DFT results

The oxygen self-interstitial paired with lanthanum-site hafnium in hexagonal La2O3 (space group #164) (spin-1/2 center with charge +2 and roughly C1 symmetry) was studied in r2SCAN on HSE06 geometries, where its combined contribution of all hafnium atoms to the net spin magnetisation equals -0.01 electrons, its combined contribution of all lanthanum atoms to the net spin magnetisation equals -0.01 electrons and its combined contribution of all oxygen atoms to the net spin magnetisation equals 1.02 electrons.
Within r2SCAN+rVV10, polar Pca2₁ ZrO2 containing La on 6.25% of cation sites together with compensating O-site vacancies on 1.56% of O sites (film orientation (001), biaxial strain 0%, one Zr30La2O63 SQS, switching path: uniform, via Pbcm, oxygen through the cation planes) (remark: this method missed its lab check; real films switch at far lower fields) is found to have an intrinsic coercive field from max. dE/dP along the path, forward switching of 14.4 MV/cm and an Ec,int from the path's maximum slope, backward direction of 13.9 MV/cm.
Within transition-state theory on r2SCAN+rVV10, an isolated Rh atom on a single MoTe2 layer (remark: this method missed its lab check on barriers) is found to have an adatom hop rate per path along the easy diffusion direction at 25 °C of 0.0016 s⁻¹, an adatom hop rate per path along the easy diffusion direction at 100 °C of 2.3 s⁻¹, an adatom hop rate per path along the easy diffusion direction at 250 °C of 9200 s⁻¹ and an adatom hop rate per path along the easy diffusion direction at 400 °C of 900000 s⁻¹.
Boron-site magnesium paired with boron-site magnesium in hexagonal BN (at the measured lattice, charge -1, spin 1/2, about C1 symmetry, nucleus: N with 3 B at 1.41 to 1.48 Å, 2.42 Å from the atom with the most spin) was studied in r2SCAN on HSE06 geometries (remark: this charge is never the stable one; in a test radical the isotropic part was over 25% off the all-electron value), where its a_iso(¹⁴N) equals 6.45 MHz and its dipolar hyperfine coupling T of ¹⁴N (A∥ = A_iso + 2T) equals 1.70 MHz.
A primary O recoil in HfO2 (hafnium oxide) (m-phase (baddeleyite, a < b < c, β = 99°), PKA coordinated by 3 Hf, 192 atoms, T = 0 K, recoil along [-0.48 0.21 1] at 46° to a bonded-neighbour direction, passing 1.1 Å from the O atom 2.5 Å downrange, one trajectory, E_PKA = 88.7 eV) was studied in RPBE on r2SCAN geometries (remark: not checked against measurements; the pseudopotentials are a few % off in the closest collision), where its maximum potential energy along the trajectory relative to the perfect crystal equals 61.64 eV.
HF2⁻ attack on a WO2(OH)-OWO2OH cluster representing WO3 with W–O bond rupture in aqueous medium (plus 6 explicit H2O, etchant conc. 1 M, route beginning with attachment of the incoming group to the metal) was studied in r2SCAN-D4/SMD//B3LYP-D4 (remark: this method missed its lab check; includes the metal's uptake of water; the metal may hold too few waters; forms with a further bridge, which can be much lower, were left out), where its free energy of the pre-reaction complex with respect to the isolated reactants at 25 °C equals -77.1 kJ mol⁻¹, its activation free energy ΔG‡ from the isolated reactants to TS1 at 25 °C (H transfer with formation of the W-F bond) equals -60.1 kJ mol⁻¹, its Gibbs free energy at 25 °C of intermediate Int1 (after the metal binds a new ligand other than water, before bond cleavage) referenced to the infinitely separated reactants equals -93.1 kJ mol⁻¹, its ΔG(separated reactants → TS2) for W–F bond formation with transfer of H at 25 °C equals -73.9 kJ mol⁻¹, its relative Gibbs energy ΔG of INT2 (bond uncleaved, incoming non-water group bound to the metal, 25 °C, separated reactants as zero) equals -110.0 kJ mol⁻¹ and its G(TS3, W-O breaking) − ΣG(isolated reactants) at 25 °C equals -56.1 kJ mol⁻¹.
Within DFT (PBEsol), BeSe (beryllium selenide) (space group #216) (under (111)[1-10] shear, all other stress components relaxed) (remark: not checked against measurements) is found to have an engineering shear strain γ at the ideal shear strength of 38.5 %.
Within r2SCAN+rVV10, Ba-substituted Pbca ZrO2 (antipolar orthorhombic), Ba/(all cations) = 6.25%, compensating O vacancy site fraction = 3.12% (film constrained in plane to the (001) net of the polar phase, biaxially strained by 0%, own lowest-energy orientation, alloy modeled by one Zr30Ba2O62 SQS) is found to have a cell volume per cation of 34.54 Å^3 and an in-plane film stress, averaged over the two in-plane directions (tensile > 0) of 1.3 GPa.